Compound & Case & Functional & Remark & Reactive adsorption energy relative to the gas-phase molecule (negative = exothermic) [eV] \\
\hline
Sn(NMe2)4 adsorbed on W(110), with half a layer of O in threefold hollows (2×1) & coverage 0.88 per nm², reacted: split into SnC6H18N3 (on W) and C2H6N (on W), 1 Sn-N bond opened & rev-vdW-DF2 & not checked against measurements; other products may be lower & -2.46 \\